DFT results

- I abstraction from adsorbed SiI2OC(CH3)(CHC(CH3)(O)), giving SiIOC(CH3)(CHC(CH3)(O))* + I*, on Co/Si-terminated CoSi(100): optB88-vdW//rev-vdW-DF2 (remark: the same calculation in rev-vdW-DF2 missed its lab check; an adsorbate has partly split; only an estimate, as no saddle converged) activation energy from the adsorbed reactant 0.07 eV
- cubic boron nitride, carbon-on-boron substitution, defect charge +1, carrier-phonon scattering not included: r2SCAN + T-matrix and Boltzmann transport (remark: this method missed its lab check on dopants that give free carriers; the defect's scattering is probably a little low) threshold defect concentration (10% decrease in lattice thermal conductivity κ_lat, 300 K) 1.9e+20 cm^-3
- gaseous BCl3(py)⁺, doublet, cation of: trichloro(pyridine)boron: ωB97X-D3(BJ) q_Hirshfeld(B) 0.13 e, least positive Hirshfeld charge at a single Cl center -0.03 e, max. Hirshfeld charge on one Cl atom 0.15 e, Hirshfeld charge on the pyridine ligand 0.60 e, Hirshfeld N_α − N_β for the B atom 0.02, lowest spin population on an individual chlorine atom from Hirshfeld analysis 0.00
- CH2C(O)CHC(CH2)O on the (111) surface of nickel: RPBE//rev-vdW-DF2 (remark: the same calculation in rev-vdW-DF2 missed its lab check) formation energy w.r.t. CH4(g) + H2O(g) + H2(g) 7.97 eV
- HfF4(100), reaction Hf(OCH3)* + F* + Si(CH3)3(OCH3)(g) → Hf(OCH3)2* + SiF(CH3)3(g) at a top Hf atom (originally bonded to 6 F), 1.52 nm² cell: HSE06-D3(BJ)//r2SCAN+rVV10 (remark: not checked against measurements; a state may be metastable) reaction energy for uptake of the ligand -0.28 eV
- dissociation of adsorbed Si2H6 into 2 adsorbed SiH3 on Mo(110) at a F precoverage of 7.1 nm⁻², 1.12 nm² surface supercell: r2SCAN+rVV10//rev-vdW-DF2 (remark: the same calculation in rev-vdW-DF2 missed its lab check on clean surfaces' barriers; the layer rearranges into a higher form than its reference, and a lower one may exist; an adsorbate has partly split; an adsorbed state may be short-lived; it may split as it lands; further bonds break past the saddle) activation energy from the adsorbed reactant 0.37 eV
- anatase (TiO2)_8 containing 5 substitutional Sn at Ti positions, one SQS realization, zero-stress geometry, s.g. P2: r2SCAN+rVV10 (remark: not checked against measurements) ECN of Sn 6, Δr_max(Sn) from the ideal site 0.04 angstrom, Δr_max(O) from the ideal site 0.13 angstrom
- alpha-quartz silicon dioxide, carbon in an interstitial position: r2SCAN with HSE06 band edges (remark: a lower state may be missing) lowest stable net charge -2 e
- reaction W(N(CH3)2)2* → W(CH3NCH2)(N(CH3)2)* + H* on W(110): r2SCAN+rVV10//rev-vdW-DF2 (remark: the same calculation in rev-vdW-DF2 missed its lab check) activation energy from the adsorbed reactant 0.96 eV
- a-In–Ga–Zn–O with cation ratio In:Ga:Zn = 1:3:6, O atom (of a hydroxyl; neighbours Zn at 1.98 Å (which has 5 O), Ga at 2.02 Å (5 O); H at 0.964 Å; 0.96 Å from the defect) at interstitial H (charge -1; as a hydroxyl; nearest metals Zn at 2.5 Å, Ga at 2.5 Å, In at 2.6 Å, Zn at 2.6 Å and Zn at 2.9 Å): DFT-r2SCAN (remark: not checked against measurements; a learned potential made the glass; metals trap two of the electrons, and in HSE06 such forms are almost never as stable as charge +1; includes a lasting rearrangement of the glass; without the cell's charged background, about 0.2 eV higher per unit of positive charge; with the core hole its sign may differ) initial-state oxygen 1s core-electron binding energy minus its mean value in the film without defects 0.03 eV, O 1s binding energy shift in the initial-state approximation, relative to the same atom without the defect 0.47 eV
- tetragonal (P42/nmc) Hf0.5Zr0.5O2 with Gd on 12.5% of the cation sites and compensating vacancies on 3.12% of the O sites, clamped to the polar phase's (111) plane at 0% biaxial strain, in its own lowest orientation, one quasi-random Hf14Zr14Gd4O62 cell: r2SCAN+rVV10 (remark: the tetragonal cell is distorted, and is tetragonal only on average; nearer to cubic than to tetragonal) average Born effective charge of Gd 4.05 e, average Born effective charge of Hf 5.24 e, average Born effective charge of Zr 5.34 e, average Born effective charge of O -2.65 e
- 8-formula-unit BaTiO3 perovskite supercell with 1 Zr substituted for Ti, R3m, cell relaxed at zero pressure: r2SCAN+rVV10 (remark: not checked against measurements) avg. bond distance for Ba 2.848 angstrom, minimum bond length around Ba 2.764 angstrom, ECN of Ba 11.9, Δr_max(Ba) from the ideal site 0.12 angstrom, avg. bond distance for Ti 1.944 angstrom, minimum bond length around Ti 1.858 angstrom
- Mn impurity at the Σ5 (310)[001] symmetric tilt grain boundary in face-centered cubic Cu, replacing copper 3.3 Å from the grain-boundary plane, one solute atom for every 0.81 nm²: DFT-r2SCAN (remark: this method missed its lab check) segregation energy relative to a substitutional site in bulk Cu (negative = favorable segregation) 0.04 eV
- amorphous Al2O3 with a surface fluorine density of 7.2 nm⁻², F atom (bonded to 3 Al of the surface) of reacted HF (split into F (on Al) and H (on O)), coverage = 0.90/nm2: r2SCAN ΔSCF on r2SCAN+rVV10 geometries (remark: its lab check passed, but had no case like this; one small patch, and a learned potential made the glass; the surface is metastable, as it has a lower form; other products may be lower) F 1s XPS peak position on a binding-energy scale zeroed at the adsorbate-free surface's vacuum level and calibrated with one measured line 693.29 eV
- one Pb atom on free-standing graphene with a 21.8° tilt boundary of pentagons and heptagons: rev-vdW-DF2 on r2SCAN+rVV10 geometries (remark: the same calculation in r2SCAN+rVV10 missed its lab check) binding strength at the deepest site, measured from the isolated atom (positive if bound) 0.89 eV, saddle-point energy for permeation relative to the free atom 8.47 eV, ΔE_min (ref. adatom on pristine sheet) -0.43 eV, transition-state energy for passing through the sheet, relative to an adatom on the pristine sheet 8.94 eV
- zb-Al0.67Sc0.33N:B with B on 12.5% of cation sites, fully relaxed, single Al26Sc16B6N48 SQS: DFT-PBEsol (remark: not checked against measurements) energy difference from the wurtzite phase, E − E_wurtzite 131.3 meV per formula unit
- reaction Al(CH3CH(CH2)CH3)* + H* → Al* + CH3CH(CH3)CH3* on Al-terminated RuAl(100): RPBE//rev-vdW-DF2 (remark: this method puts whole depositions too far uphill) reaction energy for separately adsorbed reactants and products -0.58 eV
- the gas-phase reaction O3 → O2 + O: r2SCAN-D4//PBE0-D3(BJ) (remark: not checked against measurements) enthalpy of reaction at 298 K 90.7 kJ mol⁻¹
- the reaction SiCl* → Cl* + Si* on Si-terminated tetragonal MoSi2(112) precovered with 4.8 Si per nm², 1.24 nm² cell: r2SCAN+rVV10//rev-vdW-DF2 (remark: not checked against measurements; an adsorbed state may be short-lived) reaction energy for separately adsorbed reactants and products 0.03 eV
- titanium mononitride [No. 225], B step (close-packed, with a triangular microfacet) on the N-ended (111) surface, stepped (331) surface, terraces 6.0 Å across, non-reconstructed one-layer step, edge termination of second-lowest PBEsol formation energy with chemical potentials halfway between their limits, most undercoordinated atom N (2 neighbors), N-enriched by 0.33 atoms per repeat length compared with bulk and terraces, values for the N with 3 neighbors inside a 2.53 Å radius: DFT-PBEsol displacement Δz from the ideal bulk site along the outward normal of the vicinal surface -0.16 angstrom, average bond length change relative to bulk -8.9 %
- 4-formula-unit SrTiO3 perovskite supercell with 1 Zn substituted for Sr, stress-free, space group Pm, pseudocubic axes a ≤ b ≤ c: DFT (LDA) (remark: the same calculation in r2SCAN+rVV10 missed its lab check; the cell is polar, so this may be a frozen ferroelectric's response; omits the quantum motion that keeps real SrTiO3 non-polar) soft-mode frequency along the a axis 111 cm⁻¹, soft phonon frequency for polarization along b 105 cm⁻¹, frequency of the soft mode polarized along c 185 cm⁻¹, proportion of the ionic dielectric response along a arising from the soft phonon 0.13, relative contribution of the soft mode to the lattice dielectric constant along b 0.15, fractional soft-mode contribution to ε_ion along c 0.17
- wurtzite AlN with Sr on 12.5% of the cation sites and Si on 12.5% of the cation sites, stress-free, one quasi-random Al36Sr6Si6N48 cell: DFT-HSE06 clamped static relative permittivity perpendicular to the c axis 9.30, static dielectric constant along c at fixed strain 10.22
- wurtzite gallium(III) nitride [No. 186], aluminum-on-gallium substitution complexed with interstitial nitrogen, q = +2, S = 1/2, approximately C1 symmetry: DFT-HSE06 summed spin population Σρ(Al) 0.01 electrons, summed spin population Σρ(Ga) 0.07 electrons, summed spin population Σρ(N) 0.92 electrons
- splitting of surface-bound HCOOH into surface-bound HCOO and H on the rhodium (111) surface already carrying 1.9 cyclopentadienyl ligands per square nanometer, 1.57 nm² surface supercell: RPBE//rev-vdW-DF2 (remark: not checked against measurements; an adsorbed state may be short-lived) reaction energy for separately adsorbed reactants and products -0.57 eV